RPBE predicts that the (101) surface of YPd2Ga (Pnma) has a DFT-RPBE adsorption energy E_ad of molecularly adsorbed H2S of -0.53 eV.
RPBE predicts that the ZrPd4Au4 (301) surface (I4/mmm, #139) has a DFT-RPBE adsorption energy E_ad of molecularly adsorbed H2S of -0.45 eV.
RPBE predicts that the Pd5SnSi (001) surface (P4/mmm, #123) has a DFT-RPBE adsorption energy E_ad of molecularly adsorbed H2S of -0.26 eV.